Simulation summary

bare ruthenium(0001), tetrakis(tert-butoxo)hafnium adsorbed on a full inhibitor layer of acetic acid (bound by AcOH → C2H3O2* + ½ H2; 7.6 per nm²), less one molecule per cell,, lateral cell area: 1.57 nm²; r²SCAN+rVV10; nearest molecule-to-inhibitor H-H distance 2.27 Å; vertical position of the precursor's Hf atom relative to the topmost non-hydrogen atom of the unperturbed layer, positive above 4.5 Å; net Bader charge on the adsorbed molecule 0.00 e
bare Cu(111), methoxo(methyl)bis(methylcyclopentadienyl)hafnium adsorbed on a full inhibitor layer of butanethiol (bound by BuSH → C4H9S* + ½ H2; 6.1 per nm²), 1.48 nm² cell; r²SCAN+rVV10; nearest molecule-to-inhibitor H-H distance 2.32 Å; vertical position of the precursor's Hf atom relative to the topmost non-hydrogen atom of the unperturbed layer, positive above 4.4 Å; net Bader charge on the adsorbed molecule 0.00 e
clean TiN(100) surface, tetrakis(dimethylamido)hafnium adsorbed on a full inhibitor layer of butylphosphonic acid (bound by BuPO3H2 → PC4H10O3* + ½ H2; 5.6 per nm²), lateral cell area: 1.78 nm²; r²SCAN+rVV10 (remark: its electronic state is in doubt); nearest molecule-to-inhibitor H-H distance 2.25 Å; vertical position of the precursor's Hf atom relative to the topmost non-hydrogen atom of the unperturbed layer, positive above 4.1 Å; net Bader charge on the adsorbed molecule 0.01 e
amorphous SiO2 with 4.1×10¹⁴ OH/cm², (1,3-cyclohexadiene)(p-cymene)ruthenium adsorbed on a full inhibitor layer of (dimethylamino)trimethylsilane (bound by SiMe3(NMe2) + H* → SiC3H9* + C2H7N; 2.8 per nm²), lateral cell area: 1.45 nm²; r²SCAN+rVV10 (remark: one patch of a glass that a learned potential made; the slab has a lower form); nearest molecule-to-inhibitor H-H distance 2.09 Å; vertical position of the precursor's Ru atom relative to the topmost non-hydrogen atom of the unperturbed layer, positive above 2.3 Å; net Bader charge on the adsorbed molecule 0.00 e
bare tungsten(110), tetrakis(tert-butoxo)hafnium adsorbed on a full inhibitor layer of trimethoxy(propyl)silane (bound by Si(nPr)(OMe)3 → SiC5H13O2* + CH2O* + ½ H2; 2.0 per nm²), lateral cell area: 1.48 nm²; r²SCAN+rVV10; nearest molecule-to-inhibitor H-H distance 2.23 Å; vertical position of the precursor's Hf atom relative to the topmost non-hydrogen atom of the unperturbed layer, positive above 1.6 Å; net Bader charge on the adsorbed molecule 0.01 e
a-Si3N4 surface bearing 4.3 NH2 groups and 4.3 NH groups per nm², bis(cyclopentadienyl)dimethylhafnium adsorbed on a full inhibitor layer of acetylacetone (enol) (bound by Hacac + NH2* → C5H7O2* + NH3; 3.4 per nm²), less one molecule per cell,, lateral cell area: 1.16 nm²; r²SCAN+rVV10 (remark: one patch of a glass that a learned potential made; the slab has a lower form); nearest molecule-to-inhibitor H-H distance 2.15 Å; vertical position of the precursor's Hf atom relative to the topmost non-hydrogen atom of the unperturbed layer, positive above 1.6 Å; net Bader charge on the adsorbed molecule 0.01 e
bare cobalt(0001), bis(cyclopentadienyl)cobalt adsorbed on a full inhibitor layer of (dimethylamino)trimethylsilane (bound by SiMe3(NMe2) → SiC5H14N* + ½ H2; 2.0 per nm²), lateral cell area: 1.47 nm²; r²SCAN+rVV10; nearest molecule-to-inhibitor H-H distance 2.26 Å; vertical position of the precursor's Co atom relative to the topmost non-hydrogen atom of the unperturbed layer, positive above 0.9 Å; net Bader charge on the adsorbed molecule 0.03 e
amorphous HfO2 with 6.7×10¹⁴ OH/cm², tetrakis(tert-butoxo)hafnium adsorbed on a full inhibitor layer of trimethoxy(propyl)silane (bound by Si(nPr)(OMe)3 + H* → SiC5H13O2* + CH4O; 2.5 per nm²), less one molecule per cell,, lateral cell area: 1.19 nm²; r²SCAN+rVV10 (remark: crowded by its periodic images; one patch of a glass that a learned potential made); nearest molecule-to-inhibitor H-H distance 2.11 Å; vertical position of the precursor's Hf atom relative to the topmost non-hydrogen atom of the unperturbed layer, positive above 1.5 Å; net Bader charge on the adsorbed molecule 0.01 e